Computed values

Within PBEsol, Mo substituting for Al at the Σ5 (210)[001] symmetric tilt grain boundary in CsCl-type RuAl (one solute atom per 1.19 nm²) (remark: not checked against measurements) is found to have a minimum segregation energy over all sites, relative to a substitutional site in bulk RuAl (negative if bound) of -0.10 eV.